Simulation summary

formula & system & functional & shortest bond from adsorbate Ir to surface Ir [Å] \\
\hline
atomic Ir adsorbed on Ir(111) precovered with 5.8 CO per nm² & 1.03 nm² cell & rev-vdW-DF2 & 2.48 \\